DFT results

At the B3LYP-D4/C-PCM with no outer waters level, the [Si(C3H3O4)(OH)3] species in an aqueous medium (tetrahedral, singlet, ligand bound by 1 carboxyl O, protonated at carboxyl O; ligand, in any protonation state: malonate) shows a Si–O(carboxyl) distance of 1.679 Å, a min. bond length (Si-OH) of 1.620 Å and a maximum Si–OH bond distance of 1.625 Å.